DFT results

LAK predicts that Pd has a calculated band-gap energy of 0.00 eV. When it is measured, the band gap is 0 eV (a metal, no gap). PET-OMat-S (machine-learned potential) gives siderite (FeCO₃) (R-3c, no. 167) (uniaxial [1-100] strain of +3%, laterally clamped) an E_strain of 5.326 meV/atom and a stress along the uniaxial loading direction (positive for tension) of 5.277 GPa.